{"compound": "intermediate in the aqueous cleavage of the Si-F bond of Si(OH)3-F by acid hydrolysis with H3O⁺", "system": "1 further explicit water, etchant at 1 mol/L, associative path; at this point: adduct", "method": "ωB97M-V/SMD//B3LYP-D4", "WBI of the Si–F bond to the leaving group": 0.55, "IAO-derived charge of the silicon center [e]": 1.97, "IAO-derived partial atomic charge on the F being displaced [e]": -0.62}